Simulation summary

Bi diffusion along the Σ3(111)[1-10] symmetric tilt GB in fcc Cu by GGA-PBEsol (remark: the same calculation in r2SCAN missed its lab check) => E$_{segr}$ vs the solute in its ground-state site in bulk Cu (<0 = bound) 0.02 eV